DFT results

Q: What does GAM give for La2Y2Ge2O [I4/mmm]?
A: The calculated E_gap is 0.00 eV.

Task: estimate the LDA result for the (0001) surface of Co2Se3 [R-3c] (7.7 Å film).
Answer: surface formation energy 0.44 J/m²

Task: estimate the LC-ωPBE result for Pb_Ag in silver tricyanomethanide [Ima2, orthorhombic] (1 out of 4) (remark: doubtful).
Answer: calculated largest energy gap near the Fermi level 6.056 eV

Task: estimate the DD-RSH-CAM result for S_Se (6-fold site) in Sb2Se2Te [R3m, rhombohedral] (1 out of 14).
Answer: calculated largest energy gap near the Fermi level 0.597 eV and calculated gap between the highest occupied and lowest unoccupied levels 0.597 eV

Task: estimate the MS-B86bl result for Mn_Lu in M-type lutetium tantalate [C2/c, monoclinic] (1 out of 4) (remark: doubtful: it includes the strain energy of another functional's geometry).
Answer: ΔE_sub 6.00 eV

Q: What does r2SCAN give for MgSiPAs [I212121, orthorhombic]?
A: The ΔHf is -0.47 eV atom⁻¹.

Task: estimate the SCAN+rVV10 result for the (110) Co2AlSi surface [P4/mmm, tetragonal] (7.6-Å-thick slab).
Answer: workfunction 5.11 eV

Task: estimate the PBEsol result for Mg6IrZn [I4/mmm].
Answer: density of states within about 0.4 eV of the Fermi energy 0.327 states/eV per atom, Voigt–Reuss–Hill shear modulus 28.88 GPa, polycrystalline Young's modulus (Hill) 74.07 GPa, C11 116.5 GPa, C12 17.76 GPa and C13 49.65 GPa

Q: What does r2SCAN give for VIr2Se6 [C2/m, monoclinic]?
A: The average distance from Se to its 3 nearest neighbors is 2.483 Å.

Q: What does r2SCAN+D3(BJ) give for V_Zn (q = 0) (site 3 of 3) in zinc oxide [R3m, rhombohedral] (O-rich limit, 24-atom supercell)?
A: The defect formation enthalpy ΔHf is 2.86 eV.

Q: What does HISS give for Hg_Mg in MgLa2Cu4Si3 [P-4m2, tetragonal] (1 out of 4)?
A: The density of states within about 0.4 eV of the Fermi energy is 0.328 states/eV per atom.

Task: estimate the AM05 result for Pt3GeBi5 [P31m, trigonal] (remark: doubtful: it includes the strain energy of another functional's geometry).
Answer: ΔHf -0.14 eV atom⁻¹

Task: estimate the HISS result for the (10-10) Ga6P5As surface [P31m, trigonal] (17.4-Å-thick slab).
Answer: calculated lowest direct band-gap energy E_dir 2.504 eV

Task: estimate the MACE-MPA-0 (machine-learned potential) result for HfTaGe [I4/mmm].
Answer: lowest optical-branch frequency at the BZ center (negative for an imaginary mode) 78.52 cm-1

Task: estimate the r2SCAN result for the (100) surface of Ba2CuN2 [I4/mmm] (4.0 Å film).
Answer: workfunction 1.49 eV

Task: estimate the PBEsol result for the (10-10) Mg2ScPd2 surface [P-3m1, trigonal] (11.7-Å-thick slab).
Answer: surface formation energy 1.33 J/m²

Task: estimate the r2SCAN result for FrVN2 [Fd-3m, cubic].
Answer: calculated largest energy gap near the Fermi level 0.747 eV and calculated gap between the highest occupied and lowest unoccupied levels 0.747 eV

Task: estimate the HSE06 result for Si_C in anti-CdI2-type tantalum hemicarbide (1 out of 9).
Answer: density of states within about 0.4 eV of the Fermi energy 0.215 states/eV per atom

Q: What does r2SCAN give for Cu_Ir (site 3 of 3) in Ca2Ir5B4 [Fmmm, orthorhombic] (1 out of 15)?
A: The lattice parameter a is 5.466 Å, the b is 9.880 Å, the c-axis length is 11.22 Å, the average distance from the dopant site to its 4 nearest neighbors is 2.179 Å and the relative change in mean atomic volume is -0.368 %.

Task: estimate the HSE06 result for the (001) surface of CaV2O6 [C2/c] (8.3 Å film).
Answer: calculated lowest direct band-gap energy E_dir 4.294 eV

Task: estimate the r2SCAN result for F_O in pyrite-type iridium oxide (1 out of 16).
Answer: ΔE_sub -0.05 eV

Q: What does EAM (force field) give for the (001) Au6CuAl2 surface [Fmmm, orthorhombic] (18.6-Å-thick slab)?
A: The surface formation energy is 0.99 J/m².

Q: What does optB86b-vdW give for Os_Ru in La3Ru [Pnma, orthorhombic] (1 out of 8) (remark: doubtful: it includes the strain energy of another functional's geometry)?
A: The ΔE_sub is 0.20 eV.

Task: estimate the PBEsol result for Mg4AgGa5 [P4/mmm, tetragonal] (remark: without LO-TO splitting).
Answer: highest phonon wavenumber at q = 0 (without LO–TO splitting) 228 cm-1